Calculated properties

Compound  Space group  System  Theory  Remark  Result
SiSTe  P2/m  -  r2SCAN+SOC  -  density of states within about 0.2 eV of the Fermi level 0.150 states/eV per atom
ordered Ba<sub>0.5</sub>Sr<sub>0.5</sub>O<sub>2</sub>  C2/m  at 16 GPa  PBEsol  -  onset of strong absorption (10 per μm) 6.329 eV; reflectance at 589 nm 11.72 %; refractive index at 589 nm 2.041; extinction coefficient at 589 nm 0.000; refractive index at 193 nm 2.734; extinction coefficient at 193 nm 0.206
PdCoNiAuIn<sub>6</sub>  Pm  -1.5% (001) biaxial strain  r²SCAN  -  lattice constant a 5.413 Å; lattice constant b 4.435 Å; lattice constant c 7.928 Å; density 9.685 g/cm³; mean distance to the nearest neighbour 2.680 Å; shortest distance from In to its first shell of neighbours 2.660 Å
Co3Ni  I4/mmm  +2% uniaxial strain along [110], other dimensions held  r²SCAN  doubtful  energy relative to the unstrained cell 4.872 meV/atom